At the PET-MAD-S 1.6 (machine-learned potential) level, a neutral Pd vacancy (4-fold site) in Y₂Pd₃CuGa₄ [P-4m2] (30 atoms per supercell, pure elements as reference) (remark: doubtful: it relaxed to a cell whose proportions differ from the given one's by over 8%) shows a formation energy of 1.07 eV.
According to DFT-PBEsol, a (1 0 0) slab of Be₃ZnO₄ [I-42m] (film 8.0 angstroms in thickness) has an electron affinity of 6.36 eV.
According to DFT (r2SCAN), a S dopant on a Sb site in In₄N₂PSb [Amm2] (1 out of 4) has a lattice constant a of 3.928 Å, a lattice constant b of 7.894 Å, a lattice constant c of 11.16 Å, a mean distance from the doped site to its 4 nearest neighbours of 2.567 Å and a change in volume per atom of -2.043 %.
According to PET-OMat-S (machine-learned potential), SrNiAgGe [P4/nmm] has a formation energy of -0.35 eV/atom.
According to DFT-PBEsol, InGa₄PSb₄ [R3m] (remark: without LO-TO splitting) has a highest zone-center phonon of 308 cm-1.
According to MACE-MPA-0 (machine-learned potential), a (1 0 0) slab of Pt₂Ni₅ [C2/m] (film 11.9 angstroms in thickness) has a surface energy of 2.43 J/m2.
At the HSE06+D3 level, an ultrathin sheet of Mo₄S₅Se₂Te [Pm] (3-layer-thick film) (remark: doubtful) shows an electron affinity of 3.54 eV.
According to r2SCAN-L, a (1 0 1) slab of Sc₂TiRh₃ [P4/mmm] (film 11.9 angstroms in thickness) has a density of states within about 0.2 eV of the Fermi level of 0.756 states/eV per atom.
At the hybrid DFT (HSE06) level, In substituting for Hf in a sheet of HfSHBr (1 in 9) (remark: doubtful) shows a work function of 6.95 eV.
According to DFT (r2SCAN), SrLaNi₁₀ [Pmmm] has a density of states within about 0.4 eV of the Fermi level of 0.956 states/eV per atom, a spin polarisation near the Fermi level of -60.13 % and a largest spin moment on one atom of 0.570 μB.
At the PET-OMat-S (machine-learned potential) level, Mg4Zn2Cd2TeSSe6 [Cm] shows a transverse speed of sound in a polycrystal of 2.020 km/s and an elastic Debye temperature of 224.7 K.
According to DFT (r2SCAN), Cd4S3Se [Pmn21] has a lattice constant a of 8.413 Å, a lattice constant b of 7.286 Å and a lattice constant c of 6.843 Å.
According to BEEF-vdW, YCo₂P₂ [P4/nmm] has a density of states within about 0.4 eV of the Fermi level of 0.525 states/eV per atom, a spin polarisation near the Fermi level of 7.37 % and a largest spin moment on one atom of 0.542 μB.
At the DFT (r2SCAN) level, an As dopant on a Sn site in CaCuSn [Pnma] (1 out of 8) shows a density of states within about 0.4 eV of the Fermi level of 0.383 states/eV per atom.
According to DFT-PBEsol, Ba8ZnHg3O12 [P1] has a formation energy of -2.03 eV/atom.
At the DFT-PBEsol level, a neutral Au vacancy (12-fold site) in LaAu₉Zn₃ [P-1] (26 atoms per supercell, pure elements as reference) shows a formation energy of 0.77 eV.
At the DFT-PBEsol level, a (10-10) slab of dihafnium selenide [P6₃/mmc] (film 11.8 angstroms in thickness) shows a surface energy of 2.24 J/m2.
According to SevenNet-l3i5 (machine-learned potential), Pt substituting for Cu in TiNiCuZn [F-43m] (1 in 8) has a substitution energy of -0.68 eV.
According to DFT (LDA), a neutral Te-on-S antisite defect (site 2 of 3) in Cd₂Hg₂S₃Te [Pm] (32 atoms per supercell, pure elements as reference) has a formation energy of 0.71 eV.
At the r2SCAN+rVV10 level, AgCu6In [P-6m2] shows a density of states within about 0.4 eV of the Fermi level of 0.250 states/eV per atom.
According to SevenNet-l3i5 (machine-learned potential), a Gd dopant on a Zr site in t-zirconium(IV) oxide (1 out of 8) has a substitution energy of 1.90 eV.
According to r2SCAN+D3(BJ)-ATM, a neutral Li vacancy in LiScTi₂O₆ [Pmc2₁] (40 atoms per supercell, pure elements as reference) has a formation energy of 5.38 eV.
At the DFT (LDA) level, a neutral native O interstitial in Mg₃CdZn₃O₇ [Cm] (28 atoms per supercell, pure elements as reference) (remark: doubtful: it includes the strain energy of another functional's geometry) shows a formation energy of 0.65 eV.
According to PET-OMAD-S (machine-learned potential), the (100) surface of RbNaSe [P4/nmm] (9.6 Å film) has a surface energy of 0.34 J/m2.